Computed values

compound	space group	case	theory	strain energy per atom [meV atom⁻¹]	mean in-plane stress (negative in compression) [GPa]
monoclinic zirconium(IV) oxide	P21/c, monoclinic	under biaxial strain of -1.5% in the (010) plane	PET-OMat-S (machine-learned potential)	3.747	-3.072